compound	system	functional	remark	result
the reaction Ni(acac)2* → Ni(CH3C(O)CHC(CH2)O)(acac)* + H* on Si-terminated NiSi2(111)	acac: acetylacetonate	RPBE//rev-vdW-DF2	this method puts whole depositions too far uphill	reaction energy for separately adsorbed reactants and products -0.60 eV
amorphous 1:3:6 indium-gallium-zinc oxide	metal with a share of the trapped electrons at interstitial H (charge -1; with two electrons trapped on metals)	r2SCAN ΔSCF	not checked against measurements; a learned potential made the glass; without the cell's charged background, about 0.2 eV higher per unit of positive charge; some sites may ionize in a larger cell; some sites include a lasting rearrangement of the glass; most sites are probably less stable than at charge +1	avg. ΔBE(In 3d) (11 In sites, vs. mean In BE of the defect-free film) -0.50 eV; lowest shift in In 3d core-electron binding energy (ΔCEBE) among 11 indium sites, measured from the indium mean in the defect-free film -1.02 eV; In 3d core-level shift (CLS) from the mean In 3d BE of the defect-free film, maximum across the 11 sites that are In -0.02 eV; avg. ΔBE(Zn 2p) (10 Zn sites, vs. mean Zn BE of the defect-free film) -0.10 eV; lowest shift in Zn 2p core-electron binding energy (ΔCEBE) among 10 zinc sites, measured from the zinc mean in the defect-free film -1.06 eV; Zn 2p core-level shift (CLS) from the mean Zn 2p BE of the defect-free film, maximum across the 10 sites that are Zn 0.42 eV
amorphous 10:1:1 indium-gallium-zinc oxide	In atom (bonded to 6 O at 2.09 to 2.31 Å), defect-free, quenched sample 1	HSE06 on r2SCAN geometries	such values missed their lab check, which had only other elements; a learned potential made the glass; the sign means little, as η is near 1	¹¹⁵In NQCC (C_Q) 62 MHz
SiF₂CH₃_ad → SiFCH₃_ad + F_ad on TiSi₂(021) (C49 phase, Si termination, axes b > c > a)	-	RPBE//rev-vdW-DF2	not checked against measurements	reaction energy for separately adsorbed reactants and products 0.20 eV